First-principles data

1. a-HfO<sub>2</sub> (6.7 OH/nm²), reaction Hf(NMe2)4 → HfC8H24N4(H)* (in which the surface's O-H bond parts, with what it took from the surface in brackets; Hf(NMe2)4 = tetrakis(dimethylamido)hafnium) at a full inhibitor layer of phenylphosphonic acid (bound by PhPO3H2 + OH* → PC6H5O3* + H* + H2O; 3.3 per nm²), cell footprint 1.19 nm², gas pressure set to 10 Pa: transition-state theory on HSE06-D3(BJ)//r2SCAN+rVV10 (remark: not checked against measurements; one patch of a glass that a learned potential made; with estimated vibrations) log10(k/s⁻¹) from the adsorbed state at 250 °C -2.4
2. bare TiN(100), reaction MoO2Cl2 → MoO2Cl* + Cl* at a full inhibitor layer of 2,2,6,6-tetramethyl-3,5-heptanedione (enol) (bound by Hthd → C11H19O2* + ½ H2; 1.7 per nm²), 1.78 nm² cell, gas at 10 Pa: transition-state theory on r2SCAN+rVV10 (remark: not checked against measurements; from a constrained structure, not a true saddle; its electronic state is in doubt; the adsorbed precursor is ionized, so this holds only at about one per cell; the rate leaves out the wait in a deeper state, so may be far too fast; the top may be a constrained point on the way into the layer; with estimated vibrations) Arrhenius activation energy E<sub>a</sub> with the adsorbed state as initial state, T = 400 °C 0.27 eV, log10 of the pre-exponential factor for the reaction from the adsorbed state in s⁻¹ at 400 °C 12.2, log10(k/s⁻¹) from the adsorbed state at 400 °C 10.2
3. clean W(110) surface, tetrakis(dimethylamido)hafnium adsorbed on a full inhibitor layer of tris(dimethylamino)(methyl)silane (bound by SiMe(NMe2)3 → SiC5H15N2* + C2H6N*; 1.3 per nm²), cell footprint 1.48 nm², gas pressure set to 10 Pa: transition-state theory on rev-vdW-DF2//r2SCAN+rVV10 (remark: not checked against measurements; the inhibitors move aside, over an unknown barrier; with estimated vibrations) log10 θ<sub>mol</sub>,eq (fractional, non-reactive) at 250 °C -8.4
4. α-cristobalite SiO<sub>2</sub>(101) surface with 4.9 OCH<sub>3</sub> groups per nm², MoOCl4 adsorbed, surface cell area 1.63 nm²: optB88-vdW//r2SCAN+rVV10 (remark: not checked against measurements) energy change on adsorption of the intact molecule (negative if bound) -0.78 eV